{"compound": "gaseous GaHMeCl⁺", "system": "doublet, cation of: chlorohydrido(methyl)gallium", "method": "ωB97X-D3(BJ)", "Hirshfeld spin population on the methyl ligand": 0.69, "Hirshfeld spin population on the Cl atom": 0.08}
{"compound": "gaseous AlHMeCl⁺", "system": "doublet, cation of: chlorohydrido(methyl)aluminium", "method": "ωB97X-D3(BJ)", "Hirshfeld spin population on the methyl ligand": 0.72, "Hirshfeld spin population on the Cl atom": 0.04}